First-principles data

sinoite (disilicon dinitride oxide), B dopant on a Si site (BSi), q = +1, point group C1 by PBEsol at r²SCAN's lattice -> bond length r(B–O) in the defect centre 1.456 Å
the gas-phase ion-pair formation e⁻ + MoF5(SH) → MoF5⁻ + SH⁺ + e⁻ by CCSD(T)//ωB97X-D3(BJ) (remark: not checked against measurements; a large triples correction) -> thermochemical threshold Eth(0 K) 8.31 eV
cubic Y2O3 (space group Ia-3), Ca on Y's site next to Ge on Y's site, charge +1, spin 1/2, on the Y site with 6 O at a mean 2.28 Å and the Y site with 6 O at a mean 2.28 Å, about C1 symmetry, nucleus: O with 1 Ge at 1.81 Å and 3 Y at 2.46 to 2.68 Å, 2.76 Å from the atom with the most spin by r²SCAN on HSE06 geometries (remark: in a test radical the isotropic part was over 25% off the all-electron value) -> isotropic ¹⁷O hyperfine constant A_iso -10.0 MHz, anisotropic part b of the ¹⁷O hyperfine interaction (A∥ = a_iso + 2b) -11.6 MHz
amorphous InGaZnO₄ with a surface OH density of 6.9 nm⁻², band of the Si-H stretch of SiH3 bonded to O (the highest in wavenumber of 3 such; one mode per cell) at the reacting site before the step O-SiH3* + H2O → O-SiH2(OH)* + H2 (earlier: SiH3(NiPr2) binds at O-H and loses NiPr2 as HNiPr2), 1.2 nm² surface cell by rev-vdW-DF2 (remark: not checked against measurements; one small patch, and a learned potential made the glass) -> out-of-plane IR intensity per cell 35 km/mol